Calculated properties

crystal & symmetry & lab value & functional & formation energy [eV per atom] \\
\hline
rhombohedral Gd6WO12 & No. 148 & Gd6WO12 (phase not stated): formation enthalpy -6410.3 kJ/mol (298 K) & r2SCAN & -3.52 \\
orthorhombic ZrTaOs & No. 74 & - & r2SCAN & -0.45 \\
LuSbO4 & P21/c & - & HSE06 & -2.43 \\
tetragonal MgZrN2 & No. 141 & - & r2SCAN+rVV10 & -1.67 \\
Hf2CuSi2 & C2/m & - & r2SCAN & -0.72 \\
orthorhombic CaAg10Al2 & No. 69 & - & r2SCAN & -0.11 \\
orthorhombic Sr2Si3 & No. 63 & - & r2SCAN & -0.45 \\
orthorhombic ScNiH4 & No. 36 & - & r2SCAN & -0.45 \\
orthorhombic LaIrGe2 & No. 63 & - & r2SCAN & -0.89 \\
Li2WO4 & Fd-3m & Li2WO4 (hexagonal, R-3): formation enthalpy -1603.7 kJ/mol (298 K) & HSE06 & -2.24 \\
tetragonal Ti4ZnBi2 & No. 140 & - & PBEsol & -0.22 \\
tetragonal Ga2GeSe & No. 122 & - & r2SCAN+rVV10 & -0.34 \\